Computed values

- monoclinic Sr₂WO₅ in C2, no. 5: mBEEF formation energy per atom -2.92 eV per atom
- orthorhombic ordered GaSe₀.₇₅S₀.₂₅ in Pmc2₁, no. 26, 2D sheet, 1-layer slab: LDA (remark: doubtful: it includes the strain energy of another functional's geometry) formation energy per atom -0.55 eV per atom
- orthorhombic CaThBr₆ in Pmma, no. 51: r2SCAN+rVV10 (remark: doubtful: it includes the strain energy of another functional's geometry) formation energy per atom -2.29 eV per atom
- monoclinic ordered MoSe₁.₈Te₀.₂ in Cm, no. 8, 2D sheet, 1-layer slab: rev-vdW-DF2 formation energy per atom -0.56 eV per atom
- monoclinic Nb₂Mo₂CN₃ in P2/m, no. 10: WC (remark: doubtful: it includes the strain energy of another functional's geometry) formation energy per atom -0.96 eV per atom
- tetragonal In₄GaAs₄Sb in I-4m2, no. 119: r2SCAN formation energy per atom -0.33 eV per atom
- La3GeN in P4/mbm: PBEsol formation energy per atom -0.96 eV per atom
- Ru3Ir2Co in P-3m1: HSE06 (remark: doubtful: it includes the strain energy of another functional's geometry) formation energy per atom 0.06 eV per atom